Calculated properties

With GGA-PBEsol, we obtain for D1a WNi4 (remark: not checked against measurements) an EPC constant λ of 0.214, a λtr along the a axis of 0.256, a λtr along the c axis of 0.264 and a logarithmic average phonon frequency ω_log of 21.9 meV.

Calculations on an O atom (of a hydroxyl; neighbours Ga at 1.97 Å (which has 5 O), In at 2.22 Å (6 O), In at 2.36 Å (6 O); H at 1.007 Å; 1.01 Å from the defect) at interstitial H (charge -1; as a hydroxyl; nearest metals Ga at 2.4 Å, In at 2.7 Å, Ga at 2.8 Å, Ga at 3.0 Å and Ga at 3.0 Å) in a-In–Ga–Zn–O with cation ratio In:Ga:Zn = 3:2:1 with r²SCAN (remark: such values missed their lab check; a learned potential made the glass; metals trap two of the electrons, and in HSE06 such forms are almost never as stable as charge +1; the sign means little, as η is near 1) yield an oxygen-17 quadrupolar coupling C_Q of 4.34 MHz and a ηQ of 0.81.

Calculations on an Al dopant on a Sc site in cubic scandia (6-coordinate Sc site, mean Sc–O bond length 2.12 Å, spin-only moments 1 μB (charge +1) and 0 μB (charge 0), charge 0 in a higher-lying local minimum) with HISS (remark: from an extrapolated curve; such barriers missed their lab check, and real ones can be far lower) yield an electron capture barrier from Marcus theory (initial charge state +1) of 2.20 eV, a classical barrier for hole capture at charge state 0 (configuration-coordinate diagram) of 0.03 eV and a Marcus barrier height for hole trapping at the defect with charge 0 of 0.02 eV.

With r²SCAN+rVV10, we obtain for the band of the symmetric C-H stretch of CH3 bonded to N (6 modes per cell) at the reacting site after the step Al-O-H* + Hf(NMe2)4 → Al-O-Hf(NMe2)3* + HNMe2 (earlier: AlMe3 monomer binds at O-H and loses Me as CH4, then H2O replaces the grafted group's Me with OH, releasing CH4 (twice)) on Q³ α-cristobalite SiO2(101) surface (4.9 SiOH nm⁻²) (cell covering 1.6 square nanometres) (remark: such values missed their lab check in r2SCAN+rVV10; the product may have lower forms) an intensity-weighted harmonic frequency ΣI_iω_i/ΣI_i of 2939 1/cm, a Morse-estimated fundamental ν01 of 2809 1/cm and a harmonic frequency ω of the deuterated analog (D for H) of 2110 1/cm.

Calculations on GaAlAs2 (P-4m2) doped with oxygen to 6.8×10²⁰ cm⁻³ (3.12% of the arsenic sites) (chemically ordered alloy, supercell of neutral dopants, lattice constants from undoped r2SCAN, m dopant site, SOC not included) with TASK on r²SCAN geometries (remark: not checked against measurements; another form is close in energy, and other methods may prefer it) yield an energy change from undoped to doped crystal for the lowest majority-spin sublevel of the conduction band minimum of -1.315 eV, a percentage spectral weight in the lowest-lying majority-spin level of the split conduction band bottom of 9 %, a ΔE on doping (2nd-lowest sublevel of the split CB edge, majority spin) of -0.133 eV, a w2 of the split conduction band minimum (majority spin) of 27 %, a majority-spin shift of the third-lowest conduction-band-edge sublevel upon doping of 0.098 eV and a spectral weight of the third-lowest level into which the conduction band edge splits, majority spin of 28 %.

Calculations on the reaction Ga(C2H5)3(g) → Ga(C2H5)2* + C2H5* (dissociative adsorption; Ga(C2H5)2 goes to the N atom and C2H5 to the Al atom) at two bonded surface atoms (bare Al and bare N) on clean AlN(11-20) (1.07 nm² cell) with r²SCAN+rVV10 (remark: charges from the smooth valence density) yield a total Bader charge of the atoms that came from the gas, at the transition state of -0.28 e and a Bader net charge of the atoms supplied by the gas, with the products adsorbed of -0.30 e.

With rev-vdW-DF2, we obtain for an ordered monolayer of the phosphonic acid C18H39O3P (R-PO(OH)2 → RPO3H* + ½ H2, R = octadecyl) on unmodified cobalt (0001) (molecules packed at 4.76 per nm², 1 to a cell) (remark: this kind of calculation missed its lab check; such changes were mostly too negative) a work function change upon coating of -1.62 eV.

Calculations on randomly distributed Mo_Si substitutional defects in molybdenum disilicide (I4/mmm) (defects on 3.2 out of 100 sites in the crystal or 5% of silicon positions, ferromagnetic start, no atomic motion, orientational average, majority and minority spins conducting in parallel) with r²SCAN + Kubo-Greenwood on PBEsol geometries (remark: spin mixing could raise it; the true value may be far higher, owing to localization; the host has few or slow carriers, so it may be off severalfold; this functional tends to overestimate metals' moments; relaxed without spin) yield a residual electrical resistivity of 416 uOhm cm and a ratio of residual resistivity ρ0 to defect content of 130 μΩ cm per % of sites.

Calculations on S on Si's site in diamond cubic Si (Fd-3m) (charge +1, spin 1/2, about Td symmetry, nucleus: Si with 4 Si at 2.35 to 2.36 Å, 3.86 Å from the atom with the most spin, mean of 12 alike) with DD-PBE0 on HSE06 geometries (remark: the isotropic part lacks core polarization) yield a Fermi-contact hyperfine coupling a for silicon-29 of -3.43 MHz and a ²⁹Si anisotropic hyperfine parameter b (with A∥ = a + 2b) of -0.43 MHz.

With r²SCAN+rVV10//rev-vdW-DF2, we obtain for surface decomposition of AlH3* to AlH2* + H* on the Al termination of Ni2Al3(10-11) (remark: this method puts whole depositions too far uphill) a reaction energy with each species adsorbed separately of 0.07 eV.

Calculations on Ge–Si bond cleavage in GeH2(SiH3)-SiH3 (a cluster model of SiGe) by F⁻ in aqueous solution (no explicit water beyond the model, etchant concentration 1 mol·L⁻¹, direct mechanism, no adduct formed) with PBE0-D3(BJ)/SMD//B3LYP-D4 (remark: this method missed its lab check; no saddle was found, so a constrained structure stands in for it; with so few waters the separated reactants lie too high, so the etchant seems too reactive) yield a Gibbs free energy of the transition state (Ge–F formation, Ge–Si cleavage) relative to the separated reactants at 25 °C of 104.0 kJ mol⁻¹.

With PBEsol (partly with r²SCAN force constants) + T-matrix and Boltzmann transport, we obtain for an As interstitial in c-boron phosphide (defects of charge +1, ignoring scattering from mobile carriers) (remark: the same calculation in r2SCAN missed its lab check on dopants that give free carriers; from a small supercell, whose images affect the defect strongly) a lattice thermal conductivity κL (300 K, 1e17 defects/cm³) of 488 W/(m K), a phononic thermal conductivity at 300 K with 1 × 10¹⁸ defects per cubic centimeter of 439 W/(m K), a kL (300 K, defect conc. 1e19 cm⁻³) of 292 W/(m K) and a lattice thermal conductivity at 300 K for a defect concentration of 1 × 10²⁰ cm⁻³ of 123 W/(m K).

Calculations on a surface Hf atom (bonded to 5 O and N, and to F of the adsorbate; 1.1 Å below the adsorbate-free surface's top heavy atom) beside reacted XeF2 (split into Xe (with no bond to the surface) and 2 × F (on Hf)) on aminated m-HfO2(001) with 3.8 bridging NH2/nm² and 3.8 bridging OH/nm² (surface coverage 0.95 nm⁻²) with HSE06 ΔSCF on r²SCAN+rVV10 geometries (remark: its lab check passed, but had no case like this; the surface is metastable, as it has a lower form; other products may be lower; less sure for a transition metal in a compound) yield a Hf 4f7/2 CLS relative to the substrate component of -0.18 eV.

With PBEsol on HSE06 geometries, we obtain for a Ga dopant on a Si site adjacent to a Cl dopant on a C site in 4H-silicon carbide (P6_3mc) (4H polytype, charge +1, spin 1/2, on the hexagonal site of C and the hexagonal site of Si, about Cs symmetry, nucleus: Si with 4 C at 1.88 to 1.90 Å and 1 Si at 2.63 Å, 2.63 Å from the atom with the most spin, mean of 2 alike) a N↑ − N↓ in the atom's Voronoi cell of 0.044 electrons.

With DD-PBE0 on HSE06 geometries, we obtain for a Ca dopant on an Y site adjacent to an Al dopant on an Y site in cubic yttria (charge 0, spin 1/2, on the Y site with 6 O at a mean 2.28 Å and the Y site with 6 O at a mean 2.28 Å, about C1 symmetry, nucleus: Y with 6 O at 2.24 to 2.35 Å, 5.0 Å from the atom with the most spin) (remark: a lower, rearranged state exists) a N↑ − N↓ in the atom's Voronoi cell of 0.001 electrons.

With r²SCAN+rVV10 on rescaled rev-vdW-DF2 geometries, we obtain for inward diffusion of S at the Ru(0001) surface (1.7 S atoms/nm², from its most stable site on the surface to that 2.15 to 4.3 Å deep) (remark: not checked against measurements; the saddle leads to a state with a displaced host atom) an overall electronic energy barrier (w/o ZPVE) of 7.08 eV.

With r²SCAN, we obtain for an O atom (bonded to 3 In; 3.86 Å from the defect) at an O vacancy with one H 3.3 Å away (charge -1; as H on metal; the missing O was bonded to 3 In; the metals nearest to the vacant site are In at 1.4 Å, In at 1.9 Å, In at 2.3 Å, In at 3.1 Å and In at 3.8 Å) in In2O3 with an amorphous structure (remark: not checked against measurements; a learned potential made the glass; metals trap two of the electrons, and in HSE06 such forms are almost never as stable as charge +1; without the cell's charged background, about 0.2 eV higher per unit of positive charge; with the core hole its sign may differ) an O 1s binding energy shift in the initial-state approximation, relative to the O mean in the pristine film of -0.13 eV and an initial-state ΔBE(O 1s) vs. the same atom without the defect of -0.04 eV.

With DD-PBE0 on HSE06 geometries, we obtain for Ti on Mg's site next to a vacancy of O in MgO (Fm-3m) (charge 0, spin 1, about C4v symmetry, nucleus: Mg with 5 O at 2.09 to 2.11 Å, 4.08 Å from the atom with the most spin) (remark: the isotropic part lacks core polarization) an isotropic HFCC of magnesium-25 of 4.34 MHz and a ²⁵Mg axial hyperfine parameter b (A∥ = a + 2b) of 0.18 MHz.

With rev-vdW-DF2 with spin-orbit coupling, we obtain for PtSSe (S-Pt-Se upward) on HfS2, AbC AcB stacked heterobilayer (bottom-up stacking notation, uppercase anions, strained into a commensurate 1×1 cell) (remark: not checked against measurements) a calculated electronic band gap of 0.8 eV.

Calculations on an ordered monolayer of the thiol C8H18S (R-SH → RS* + ½ H2, R = octyl) on bare CoSi2(111), ending in a Si-Co-Si trilayer (molecules packed at 5.47 per nm², 2 to a cell) with rev-vdW-DF2 yield a no. of gauche bonds in tails of 0 per cell, an average number of bonds formed with the substrate of 2 per molecule, an avg. bond length, adsorbate S to substrate Si of 2.22 Å and an avg. bond length, adsorbate S to substrate Co of 2.30 Å.

With r²SCAN+rVV10, we obtain for an individual W adatom on Cu(110) at +3% (tensile) in-plane biaxial strain (remark: the adatom is metastable, as it's lower once it enters or rearranges the surface; functionals disagree on its spin) an exchange-reaction energy with a surface atom of -0.943 eV.

With HSE06-D3(BJ)//r²SCAN+rVV10, we obtain for the etch step SF6(g) → 3 F (each on 1 Al) + SF3 (near the surface, with no covalent bond to it), where the SF3 is held as a cation (SF6 breaking its S-F bond) on adsorbate-free α-Al2O3(0001) (simulation cell with a 1.37 nm² cross-section parallel to the surface) (remark: not checked against measurements) an adsorption energy before reaction (negative if bound) of -0.42 eV and a reaction energy ΔEr from the isolated reactants to the product of -1.37 eV.

With HSE, we obtain for a Cd dopant on a Ga site in beta-gallium(III) oxide (C2/m) (charge 0, spin 1/2, on the Ga site with 6 O at a mean 2.00 Å, about C1 symmetry, nucleus: O with 2 Ga at 1.81 to 1.90 Å and 1 Cd at 2.17 Å, 3.42 Å from the atom with the most spin) a ¹⁷O isotropic hyperfine coupling constant of -5.11 MHz, a uniaxial hyperfine constant b of the oxygen-17 nucleus (A∥ = a + 2b) of -9.35 MHz, a ¹⁷O quadrupole coupling constant of 4.40 MHz, a quadrupolar asymmetry parameter ηQ of 0.82, a N↑ − N↓ in the atom's Voronoi cell of 0.054 electrons and a s-projected spin magnetization within the atom's PAW sphere of 0.001 electrons.

Calculations on missing oxygen atom in amorphous In-Ti oxide with an In-to-Ti atomic ratio of 5:1 (averaged over 4 sites whose O site has 3 In and 1 Ti neighbours) with HSE (remark: a learned potential made the glass; probably too shallow; leaves out levels buried in the valence band; some of its traps are shallow in r2SCAN, and may ionise in a larger cell) yield a filled KS defect level vs. CBM, q = 0 of -1.04 eV.

With PBE0-D3(BJ)/SMD//B3LYP-D4, we obtain for Ge–Ge scission by HF in aqueous media (germanium modeled as the Ge(GeH3)(OH)2–GeH3 cluster) (no explicit water beyond the model, etchant concentration 1 mol·L⁻¹, direct mechanism, no adduct formed) (remark: this method missed its lab check) a Gibbs energy change ΔG for forming the prereaction complex from the separated reactants at 25 °C of -7.4 kJ mol⁻¹, a ΔGTS (relative to separated reactants, Ge-F formation, Ge-Ge cleavage, H transfer, T = 25 °C) of 170.4 kJ mol⁻¹ and a product-complex free energy at 25 °C, referenced to the free reactants of -19.7 kJ mol⁻¹.

With r²SCAN+rVV10//rev-vdW-DF2, we obtain for the gas–solid reaction Mo(PF3)6(g) + O2(g) -> Mo(s) + 2 POF3(g) + 4 PF3(g) (remark: this method missed its lab check, putting depositions too far uphill) a ΔE_elec of reaction of -1.89 eV, a thermodynamic driving force as ΔG of reaction at 200 °C, each gas at 1 bar of -5.31 eV, a thermodynamic driving force as ΔG of reaction at 300 °C, each gas at 1 bar of -5.96 eV and a thermodynamic driving force as ΔG of reaction at 400 °C, each gas at 1 bar of -6.59 eV.

Calculations on a free-standing (101) film of 8 cation layers cut from polar orthorhombic (Pca21) Hf0.5Zr0.5O2 (polar axis c, Hf and Zr in alternate planes, with 1 × (O added as a peroxide) on each face per 37 Å² cell) with one-shot HSE06 on r²SCAN+rVV10 orbitals and geometries (remark: this method missed its lab check; it may have no barrier to the lower form; only metastable; the k-mesh can miss a band edge) yield a bulk-referenced IP on the positive side of the polarization of 7.04 eV and a bulk-referenced ionization potential of the negatively polarized surface of 9.26 eV.

Calculations on an O vacancy with added H near the interface of Al2O3 on GaN(0001) (4.8 Å into the amorphous Al2O3 from interface 1, the Ga face, (0001), of GaN against Al2O3) with HSE (remark: one site in one model; not checked against measurements) yield a detachment energy of hydrogen as a free atom, with the charge state staying at +1 of 3.66 eV, a detachment energy of hydrogen as a free atom, with the charge state staying at 0 of 1.35 eV and an E_bind(H) (isolated-atom reference, exothermic positive, EF = E_CBM of GaN) of 2.03 eV.

Calculations on the reaction SiH3CH3* → CH3* + SiH3* on Si-terminated Mo3Si(110) precovered with 8.9 Si per nm² (1.35 nm² cell) with optB88-vdW//rev-vdW-DF2 (remark: the same calculation in rev-vdW-DF2 missed its lab check on clean surfaces' barriers; the surface itself rearranges) yield a transition-state energy relative to the adsorbed reactant of 1.50 eV, a reverse activation barrier from the separately adsorbed products of 2.36 eV and a transition-state level on the energy profile, with the gas-phase reactant as zero of 1.03 eV.

Calculations on the reaction O-H* + Ga(NMe2)3 → O-Ga(NMe2)2* + HNMe2 (first ligand exchange) on hydroxylated wurtzite ZnO(0001), with 5.6 bridging OH per nm² (1.08 nm² cell) with RPBE//r²SCAN+rVV10 (remark: not checked against measurements; a more strongly bound state lies off this path; the polar slab has an unscreened field) yield an adsorption energy before reaction (negative if bound) of -0.41 eV.

With G0W0@ωB97X-D3(BJ)//ωB97X-D3(BJ), we obtain for gaseous InMe2(NEtMe) (name: (ethylmethylamido)dimethylindium) a binding energy of occupied level 1, counted from the highest, with levels of like energy grouped of 7.7 eV.

Calculations on the screw-oriented perfect dislocation in gallium(III) arsenide (F-43m) (Burgers vector 1/2⟨110⟩, line along ⟨110⟩, core structure: shuffle set, in the middle of a six-membered ring, dipole array with cores 20 Å apart) with HSE06 on r²SCAN geometries (remark: this method missed its lab check) yield an E_HOMO − E_VBM(bulk), with bulk Eg = 1.36 eV of 0.18 eV and an energy of the lowest empty state with respect to the top of the bulk valence band, at a bulk energy gap of 1.36 eV of 1.06 eV.